MgPt5 (Cmmm), -0.75% uniaxial strain along [100] by PBEsol => density of states within about 0.2 eV of the Fermi level 0.810 states/eV per atom, energy relative to the unstrained cell 0.566 meV/atom, uniaxial stress, positive in tension -1.435 GPa
Nb2Co (#140) by WC => density of states within about 0.2 eV of the Fermi level 0.921 states/eV per atom
Nb3WCN2 (Imm2) by PBEsol => elastic Debye temperature 606.3 K
Hf4Ta4SiGe3 (#38) by HSE06 => density of states within about 0.4 eV of the Fermi level 0.352 states/eV per atom